At the PBE+D3(BJ) level, InTe (No. 187) (-0.75% biaxial strain in the (0001) plane) (remark: without LO-TO splitting) shows a highest phonon wavenumber at q = 0 (without LO–TO splitting) of 206 cm^-1.